r²SCAN predicts that the 24 Ga atoms in amorphous In-Ga oxide (In:Ga = 2:1) (defect-free, quenched sample 5) (remark: such values missed their lab check; a learned potential made the glass) has a mean absolute ⁷¹Ga quadrupolar coupling constant C_Q over all sites of 18.1 MHz, a ⁷¹Ga QCC C_Q (mean magnitude over the 10 atoms with oxygen coordination number 4) of 20.1 MHz and a ⁷¹Ga QCC C_Q (mean magnitude over the 13 atoms with oxygen coordination number 5) of 17.0 MHz.
r²SCAN gives the 48 Ga atoms in amorphous In-Ga-Zn oxide (In:Ga:Zn = 1:4:1) (defect-free, quenched sample 5) (remark: such values missed their lab check; a learned potential made the glass) a mean absolute ⁷¹Ga quadrupolar coupling constant C_Q over all sites of 15.8 MHz, a ⁷¹Ga QCC C_Q (mean magnitude over the 30 atoms with oxygen coordination number 4) of 16.2 MHz and a ⁷¹Ga QCC C_Q (mean magnitude over the 17 atoms with oxygen coordination number 5) of 15.4 MHz.
HSE06 on r²SCAN geometries predicts that the 48 Ga atoms in non-crystalline In-Ga oxide of metal composition In:Ga = 1:2 (defect-free, quenched sample 6) (remark: such values missed their lab check; a learned potential made the glass) has a mean absolute ⁷¹Ga quadrupolar coupling constant C_Q over all sites of 19.5 MHz, a ⁷¹Ga QCC C_Q (mean magnitude over the 33 atoms with oxygen coordination number 4) of 20.0 MHz and a ⁷¹Ga QCC C_Q (mean magnitude over the 14 atoms with oxygen coordination number 5) of 17.6 MHz.
r²SCAN predicts that the 36 Ga atoms in non-crystalline Ga-Zn oxide of metal composition Ga:Zn = 1:1 (defect-free, quenched sample 3) (remark: such values missed their lab check; a learned potential made the glass) has a mean absolute ⁷¹Ga quadrupolar coupling constant C_Q over all sites of 16.5 MHz, a ⁷¹Ga QCC C_Q (mean magnitude over the 28 atoms with oxygen coordination number 4) of 15.6 MHz and a ⁷¹Ga QCC C_Q (mean magnitude over the 8 atoms with oxygen coordination number 5) of 19.6 MHz.
HSE06 on r²SCAN geometries predicts that the 24 Ga atoms in amorphous In-Ga-Zn-O (In:Ga:Zn = 3:2:1) (defect-free, quenched sample 3) (remark: such values missed their lab check; a learned potential made the glass) has a mean absolute ⁷¹Ga quadrupolar coupling constant C_Q over all sites of 17.0 MHz, a ⁷¹Ga QCC C_Q (mean magnitude over the 14 atoms with oxygen coordination number 4) of 17.7 MHz and a ⁷¹Ga QCC C_Q (mean magnitude over the 10 atoms with oxygen coordination number 5) of 16.1 MHz.